First-principles data

compound  symmetry  method  (1/ρ)(dρ/dT) at 300 K [% per K]  specific electrical resistance at 77 K [μΩ cm]  8 nm wire resistivity at 300 K along the best of three axes [μΩ cm]  current-weighted MFP at 300 K [nm]  Drude relaxation time at 300 K [fs]  electronic thermal conductivity from the Wiedemann–Franz law at 300 K [W m-1 K-1]
CsCl-type YMg  -  r2SCAN  0.36  5.3  46  4.2  9.1  24
Zr3InN  Cmcm  r2SCAN  0.38  4.7  24  5.5  12  22